Crystal, Symmetry, System, Functional, Remark, Result, measured
strontium palladium arsenide SrPdAs, #194, (10-12) surface, DFT-r2SCAN, "on (10−12), with the saddle 0.12 eV below the gas", barrier to splitting gaseous H2 in r2SCAN 0 eV, -
beryllium niobium nitride Be3NbN3, #187, -, DFT-HSE06, -, computed least direct gap 2.25 eV; computed band gap with spin-orbit coupling 1.97 eV, -
potassium silver lead iodide K5AgPb3I12, #6, -, HSEsol, -, volume 47.1 Å³ per atom, -
beryllium molybdenum oxide BeMoO4, #82, -, r2SCANh, -, net magnetic moment 0.00 μB per atom, -
As2Cs4Se2W, #37, -, DFT-r2SCAN, -, volume 42.6 Å³ per atom, -
calcium hydride CaH2, #225, -, DFT-r2SCAN, -, density 1.76 g/cm³; energy above competing phases 27 meV/atom; cohesive energy 2.90 eV/atom, "CaH2 (Pnma): cohesive energy = 2.75 eV per atom; CaH2 (orthorhombic, Pnma): density = 1.9 g/cm³ (calculated from unit cell)"
intermetallic Ti2Ru2Rh2Al3, #139, -, DFT-r2SCAN, -, density 7.66 g/cm³; energy above competing phases 102 meV/atom; cohesive energy 5.74 eV/atom; states at Fermi level 0.34 per eV per atom, -
barium bismuth vanadium oxide Ba18BiV11O48, #8, neutral Vac(O), DFT-r2SCAN, -, change of the net moment by a vacancy 0.00 μB, -
intermetallic Mn5Al8, #12, -, DFT-r2SCAN, -, largest atomic moment 3.16 μB; magnetisation 0.00 T; size of the spin polarisation at Fermi level 0.00 %; lead of parallel spins over the best other order -50 meV per magnetic atom, -
HfV2N3, Immm, -, DFT-r2SCAN, -, shear modulus 167 GPa; Young's modulus 411 GPa, -
Ca2Th3Ge3, P63/mcm, (0001) surface, DFT-PBEsol, -, surface energy 0.97 J/m², -
intermetallic Fe2Co3Pd5, #123, -, DFT-r2SCAN, -, volume 13.2 Å³ per atom, -